Computed values

With PBEsol Born charges, we obtain for the cell's unreacted Si-H bonds (8, held in place) around the step SiH2Cl* → SiH* + HCl(g) (at two bonded surface atoms (Ge-SiH2Cl and Ge-H)) on otherwise H-covered Si(110) (1.3 nm² cell) (remark: not checked against measurements; rough, from few k-points) a total integrated IR intensity of their stretching bands before the step (out-of-plane polarization) of 44 km/mol.